{"formula": "monoclinic HfO2", "sg": "P21/c", "case": "Nb on Hf's site next to a vacancy of O, charge -3, spin 1, on the O site with 3 Hf at a mean 2.08 Å, about C1 symmetry, nucleus: Nb with 4 O at 2.10 to 2.24 Å and 1 Hf at 2.78 Å, part of the defect and with the most spin", "xc": "r2SCAN on HSE06 geometries", "remark": "the ground state is unsure", "atomic spin population (Voronoi partitioning) [electrons]": 1.428}